First-principles data

HF₂⁻-mediated Si–N bond breaking in the SiF₃-NH₂ cluster model of silicon nitride in water, 1 M etchant, 3 more waters treated explicitly, associative channel by ωB97M-V/SMD//B3LYP-D4 (remark: this method missed its lab check; the change with temperature is unreliable; another path, with a much lower barrier, may be taken instead; ωB97M-V's Si-N barriers are far below those from measured etch rates) → effective activation Gibbs energy at 80 °C (maximum rise above the lowest preceding minimum, reactants included) 46.2 kJ/mol, log10 of the pseudo-first-order Eyring rate constant per bond in s⁻¹ at 80 °C and 1 mol/L etchant 6.0
the aqueous cleavage of the Si-Si bond of Si(OSiH3)(SiH3)(OH)-SiH3 (a cluster model of silicon with oxygen) by F⁻, 3 further explicit waters, etchant at 1 mol/L, associative path by ωB97M-V/SMD//B3LYP-D4 (remark: this method missed its lab check; the change with temperature is unreliable) → effective activation Gibbs energy at 80 °C (maximum rise above the lowest preceding minimum, reactants included) 60.0 kJ/mol, log10 of the pseudo-first-order Eyring rate constant per bond in s⁻¹ at 80 °C and 1 mol/L etchant 4.0
the aqueous cleavage of the Sn-O bond of Sn(OH)3-OSn(OH)2CH3 (a cluster model of a tin-oxo resist) by HF, 3 further explicit waters, etchant at 1 mol/L, a path on which the metal first binds the new group by ωB97M-V/SMD//B3LYP-D4 (remark: this method missed its lab check; the change with temperature is unreliable; rough, as its top isn't a saddle; the metal has fewer neighbors than in many solids, so may react far more easily than its film; the metal may hold too few waters; ωB97M-V's barriers on metals are below measured ones; forms with a further bridge, which can be much lower, were left out) → effective activation Gibbs energy at 80 °C (maximum rise above the lowest preceding minimum, reactants included) 38.3 kJ/mol, log10 of the pseudo-first-order Eyring rate constant per bond in s⁻¹ at 80 °C and 1 mol/L etchant 7.2
aqueous cleavage of the In-O bond of In(OH)2(H2O)-OSn(OH)3 (a cluster model of an oxide of In, Ga, Zn or Sn, such as IGZO or ITO) by H2O2 (keeping its O-O bond), explicit solvation by 3 further H2O, 1 mol dm⁻³ etchant, mechanism in which the metal first coordinates the new ligand by ωB97M-V/SMD//B3LYP-D4 (remark: this method missed its lab check; the change with temperature is unreliable; the metal has fewer neighbors than in many solids, so may react far more easily than its film; the metal may hold too few waters; ωB97M-V's barriers on metals are below measured ones; forms with a further bridge, which can be much lower, were left out) → effective activation Gibbs energy at 80 °C (maximum rise above the lowest preceding minimum, reactants included) 42.9 kJ/mol, log10 of the pseudo-first-order Eyring rate constant per bond in s⁻¹ at 80 °C and 1 mol/L etchant 6.5
the aqueous cleavage of the Sn-O bond of Sn(OH)3-OSn(OH)3 (a cluster model of SnO2) by acid hydrolysis with H3O⁺, 4 further explicit waters, etchant at 1 mol/L, hydrolysis by ωB97M-V/SMD//B3LYP-D4 (remark: this method missed its lab check; the change with temperature is unreliable; the metal has fewer neighbors than in many solids, so may react far more easily than its film; the metal may hold too few waters; ωB97M-V's barriers on metals are below measured ones; forms with a further bridge, which can be much lower, were left out) → effective activation Gibbs energy at 80 °C (maximum rise above the lowest preceding minimum, reactants included) 41.8 kJ/mol, log10 of the pseudo-first-order Eyring rate constant per bond in s⁻¹ at 80 °C and 1 mol/L etchant 6.7, effective activation Gibbs energy at 160 °C (maximum rise above the lowest preceding minimum, reactants included) 42.6 kJ/mol, log10 of the pseudo-first-order Eyring rate constant per bond in s⁻¹ at 160 °C and 1 mol/L etchant 7.8
Si-O bond breaking by H₂F₃⁻(aq) in SiO₂ modeled as a Si(OSiH₃)(OH)₂-OSiH₃ cluster, 1 M etchant, 3 more waters treated explicitly, associative channel by ωB97M-V/SMD//B3LYP-D4 (remark: this method missed its lab check; the change with temperature is unreliable) → effective activation Gibbs energy at 80 °C (maximum rise above the lowest preceding minimum, reactants included) 60.6 kJ/mol, log10 of the pseudo-first-order Eyring rate constant per bond in s⁻¹ at 80 °C and 1 mol/L etchant 3.9
the aqueous oxidation of the Si-H bond of SiHF2-H by peracetic acid, 3 further explicit waters, etchant at 1 mol/L, multistep oxidation by ωB97M-V/SMD//B3LYP-D4 (remark: this method missed its lab check; the change with temperature is unreliable) → effective activation Gibbs energy at 80 °C (maximum rise above the lowest preceding minimum, reactants included) 88.9 kJ/mol, log10 of the pseudo-first-order Eyring rate constant per bond in s⁻¹ at 80 °C and 1 mol/L etchant -0.3
the aqueous cleavage of the Ti-O bond of Ti(OH)2F-OTi(OH)3 (a cluster model of TiO2) by F⁻, 3 further explicit waters, etchant at 1 mol/L, a path on which the metal first binds the new group by ωB97M-V/SMD//B3LYP-D4 (remark: this method missed its lab check; the change with temperature is unreliable; the metal has fewer neighbors than in many solids, so may react far more easily than its film; the metal may hold too few waters; ωB97M-V's barriers on metals are below measured ones; forms with a further bridge, which can be much lower, were left out) → effective activation Gibbs energy at 80 °C (maximum rise above the lowest preceding minimum, reactants included) 46.6 kJ/mol, log10 of the pseudo-first-order Eyring rate constant per bond in s⁻¹ at 80 °C and 1 mol/L etchant 6.0
H₃O⁺-assisted Ge–Si bond oxidation by H₂O₂ in aqueous solution for the Ge(SiH₃)(OH)₂-SiH₃ cluster model of SiGe, nonconcerted oxidation, 3 additional explicit H₂O, 1 M preformed etchant complex by ωB97M-V/SMD//B3LYP-D4 (remark: this method missed its lab check; the change with temperature is unreliable; ωB97M-V's barriers for Ge and SiGe are far above those from measured etch rates) → effective activation Gibbs energy at 80 °C (maximum rise above the lowest preceding minimum, reactants included) 93.6 kJ/mol, log10 of the pseudo-first-order Eyring rate constant per bond in s⁻¹ at 80 °C and 1 mol/L preassociated etchant -1.0
the aqueous cleavage of the Si-N bond of Si(NHSiH3)2F-NHSiH3 (a cluster model of silicon nitride) by H2SO4, 3 further explicit waters, etchant at 1 mol/L, its parts already together, associative path by ωB97M-V/SMD//B3LYP-D4 (remark: this method missed its lab check; the change with temperature is unreliable; another path, with a much lower barrier, may be taken instead; ωB97M-V's Si-N barriers are far below those from measured etch rates) → effective activation Gibbs energy at 80 °C (maximum rise above the lowest preceding minimum, reactants included) 31.9 kJ/mol, log10 of the pseudo-first-order Eyring rate constant per bond in s⁻¹ at 80 °C and 1 mol/L preassociated etchant 8.2, effective activation Gibbs energy at 160 °C (maximum rise above the lowest preceding minimum, reactants included) 47.1 kJ/mol, log10 of the pseudo-first-order Eyring rate constant per bond in s⁻¹ at 160 °C and 1 mol/L preassociated etchant 7.3
aqueous-phase scission of the germanium–silicon bond in Ge(SiH₃)F₂-SiH₃ (a molecular model for SiGe) by HF, extra explicit H2O: 3, etchant: 1 mol/L, pathway: direct, no adduct by ωB97M-V/SMD//B3LYP-D4 (remark: this method missed its lab check; the change with temperature is unreliable; ωB97M-V's barriers for Ge and SiGe are far above those from measured etch rates) → effective activation Gibbs energy at 80 °C (maximum rise above the lowest preceding minimum, reactants included) 170.2 kJ/mol, log10 of the pseudo-first-order Eyring rate constant per bond in s⁻¹ at 80 °C and 1 mol/L etchant -12.3
water attack on cluster-modeled SiO₂ (Si(OSiH₃)F₂-OSiH₃) with Si-O bond rupture in aqueous solution, pure water, 3 explicit water molecules added, via the associative pathway by ωB97M-V/SMD//B3LYP-D4 (remark: this method missed its lab check; the change with temperature is unreliable) → effective activation Gibbs energy at 80 °C (maximum rise above the lowest preceding minimum, reactants included) 53.5 kJ/mol, base-10 logarithm of the per-bond Eyring rate (s⁻¹) in neat water at 80 °C 5.0, effective activation Gibbs energy at 160 °C (maximum rise above the lowest preceding minimum, reactants included) 69.2 kJ/mol, base-10 logarithm of the per-bond Eyring rate (s⁻¹) in neat water at 160 °C 4.6
Ge-Sn bond breaking by HF₂⁻(aq) in GeSn modeled as a GeH₃-SnH₃ cluster, extra explicit H2O: 3, etchant: 1 mol/L, pathway: direct, no adduct by ωB97M-V/SMD//B3LYP-D4 (remark: this method missed its lab check; the change with temperature is unreliable) → effective activation Gibbs energy at 80 °C (maximum rise above the lowest preceding minimum, reactants included) 132.3 kJ/mol, log10 of the pseudo-first-order Eyring rate constant per bond in s⁻¹ at 80 °C and 1 mol/L etchant -6.7
aqueous cleavage of the Si-Si bond of SiH3-SiH3 (a cluster model of silicon) by HF with acetic acid, 3 extra explicit H2O, [preassociated etchant] = 1 M, direct route, no adduct by ωB97M-V/SMD//B3LYP-D4 (remark: this method missed its lab check; the change with temperature is unreliable) → effective activation Gibbs energy at 80 °C (maximum rise above the lowest preceding minimum, reactants included) 110.8 kJ/mol, log10 of the pseudo-first-order Eyring rate constant per bond in s⁻¹ at 80 °C and 1 mol/L preassociated etchant -3.5
attack of aqueous F⁻, accompanied by NH₄⁺, on SiO₂ (modeled by the Si(OSiH₃)F₂-OSiH₃ cluster) with rupture of the Si–O bond, with 3 extra water molecules treated explicitly, 1 mol L⁻¹ preassembled etchant, via an associative pathway by ωB97M-V/SMD//B3LYP-D4 (remark: this method missed its lab check; the change with temperature is unreliable) → effective activation Gibbs energy at 80 °C (maximum rise above the lowest preceding minimum, reactants included) 56.3 kJ/mol, log10 of the pseudo-first-order Eyring rate constant per bond in s⁻¹ at 80 °C and 1 mol/L preassociated etchant 4.5
aqueous cleavage of the Si-Ge bond of Si(OSiH3)(GeH3)2-GeH3 (a cluster model of SiGe under its native oxide) by water, direct mechanism in pure water, no adduct, 3 extra explicit H2O by ωB97M-V/SMD//B3LYP-D4 (remark: this method missed its lab check; the change with temperature is unreliable; ωB97M-V's barriers for Ge and SiGe are far above those from measured etch rates) → effective activation Gibbs energy at 80 °C (maximum rise above the lowest preceding minimum, reactants included) 95.2 kJ/mol, base-10 logarithm of the per-bond Eyring rate (s⁻¹) in neat water at 80 °C -1.2, effective activation Gibbs energy at 160 °C (maximum rise above the lowest preceding minimum, reactants included) 108.3 kJ/mol, base-10 logarithm of the per-bond Eyring rate (s⁻¹) in neat water at 160 °C -0.1